Calculated properties

Calculations on the Os-Al compound Os₉Al₇ in Pm3̄m with r2SCAN meta-GGA yield a net magnetic moment μ of 0.00 Bohr magnetons per atom. With r²SCAN+rVV10, we obtain for NbS4 in P2/m a net magnetic moment μ of 0.00 Bohr magnetons per atom. With DFT (PBE), we obtain for LiReO4 in P-43m a net magnetic moment μ of 0.00 Bohr magnetons per atom. Calculations on B2 CaHg with r2SCAN meta-GGA yield a net magnetic moment μ of 0.00 Bohr magnetons per atom. Calculations on manganese rhodium aluminum germanide (Mn₂Rh₄AlGe) in P4/nmm with r2SCAN meta-GGA yield a net magnetic moment μ of 1.15 Bohr magnetons per atom. Calculations on Mg2 O6 Te1 Ti1 in R3̄ with r²SCAN+rVV10 yield a net magnetic moment μ of 0.00 Bohr magnetons per atom. Calculations on copper nickel oxide (Cu₂NiO₃) in C2/m with r2SCAN meta-GGA yield a net magnetic moment μ of 0.00 Bohr magnetons per atom. Calculations on gallium hafnium selenide (Ga₂HfSe₄) in P3m1 with r2SCAN meta-GGA yield a net magnetic moment μ of 0.00 Bohr magnetons per atom. Calculations on potassium osmium iodide (KOsI₆) in R3̄ with r²SCAN+rVV10 yield a net magnetic moment μ of 0.00 Bohr magnetons per atom. Calculations on the Lu-Pd compound Lu₁₂Pd₇ in Im3̄ with r2SCAN meta-GGA yield a net magnetic moment μ of 0.18 Bohr magnetons per atom. Calculations on SrZn2OS2 in Pmn21 with DFT (PBE) yield a net magnetic moment μ of 0.00 Bohr magnetons per atom. Calculations on copper manganese bromide (CuMnBr₄) in I4̄ with r²SCAN+U+rVV10 yield a net magnetic moment μ of 0.67 Bohr magnetons per atom. Calculations on Ba1 Co2 O8 P2 in P3̄ with r2SCAN meta-GGA yield a net magnetic moment μ of 0.00 Bohr magnetons per atom. Calculations on the Yb-Au compound YbAu in Cmcm with r2SCAN meta-GGA yield a net magnetic moment μ of 0.00 Bohr magnetons per atom. Calculations on zinc manganese oxide (ZnMn₂O₃) in P4̄m2 with r2SCAN meta-GGA yield a net magnetic moment μ of 0.00 Bohr magnetons per atom. Calculations on CsH4IF4 in R3 with DFT (PBE) yield a net magnetic moment μ of 0.00 Bohr magnetons per atom. With r²SCAN+U+rVV10, we obtain for As1 Ca2 Cl5 Mn2 in P4̄m2 a net magnetic moment μ of 0.00 Bohr magnetons per atom. Calculations on copper zinc gallium selenide (CuZn₂GaSe₄) in Pmn2₁ with r²SCANh yield a net magnetic moment μ of 0.00 Bohr magnetons per atom. Calculations on K2AgBSe4 in P-1 with r²SCAN+rVV10 yield a net magnetic moment μ of 0.00 Bohr magnetons per atom. With r2SCAN meta-GGA, we obtain for the Yb-Cu-Ga compound YbCuGa₃ in C2/m a net magnetic moment μ of 0.00 Bohr magnetons per atom. With r2SCAN meta-GGA, we obtain for gadolinium nickel silicide (Gd₂NiSi₂) in Amm2 a net magnetic moment μ of 3.00 Bohr magnetons per atom. Calculations on lithium indium fluoride (LiIn₂F₇) in Cmme with r2SCAN meta-GGA yield a net magnetic moment μ of 0.00 Bohr magnetons per atom. With DFT (PBE), we obtain for the Sc-Ni-Sn compound Sc₂Ni₃Sn₂ in P4̄m2 a net magnetic moment μ of 0.00 Bohr magnetons per atom. With DFT (PBE), we obtain for zirconium vanadium silicide (Zr₄VSi₃) in I4/mcm a net magnetic moment μ of 0.00 Bohr magnetons per atom. With r2SCAN meta-GGA, we obtain for CaAgPb in Pnma a net magnetic moment μ of 0.00 Bohr magnetons per atom. Calculations on Ga2 S1 Se2 in Imm2 with r²SCAN+D4 yield a net magnetic moment μ of 0.00 Bohr magnetons per atom. With HSE06+D3, we obtain for copper molybdenum iodide (CuMoI₄) in Pmc2₁ a net magnetic moment μ of 0.00 Bohr magnetons per atom. Calculations on Ge1 Li2 O4 Zn1 in Pmn2₁ with r2SCAN meta-GGA yield a net magnetic moment μ of 0.00 Bohr magnetons per atom. With r2SCAN meta-GGA, we obtain for neodymium palladium antimonide (NdPd₄Sb₁₂) in Im3̄ (remark: 4f moments left out) a net magnetic moment μ of 0.00 Bohr magnetons per atom. With r2SCAN meta-GGA, we obtain for Cl1 Cs2 O7 in Amm2 (remark: the magnetic order is undecided) a net magnetic moment μ of 0.10 Bohr magnetons per atom. With r²SCAN+D4, we obtain for C4 Cl7 N3 in R3m a net magnetic moment μ of 0.00 Bohr magnetons per atom. Calculations on nickel hafnium tantalum oxide (Ni₂Hf₃Ta₂O₁₃) in C2/m with DFT (PBE) yield a net magnetic moment μ of 0.00 Bohr magnetons per atom.